Computed values

crystal & system & theory & remark & σ$_{max}$ (total electron-impact ionization) [Å²] & E(σ$_{max}$) for electron-impact ionization [eV] \\
\hline
gaseous Cr(C6H6)(CO)2 & name: (benzene)dicarbonylchromium & binary-encounter-Bethe (BEB) theory on G0W0 levels//ωB97X-D3(BJ) & not checked against measurements; a ground state's spin is unsure & 25.2 & 80 \\